At the DFT-r2SCAN level, Ge at the fcc Cu Σ17(410)[001] symmetric tilt grain boundary (substituting for Cu 2.7 Å from the boundary plane, one solute atom per 0.79 nm²) (remark: this method missed its lab check) shows a solute segregation energy, referenced to a substitutional site in bulk Cu (negative values favour segregation) of -0.05 eV.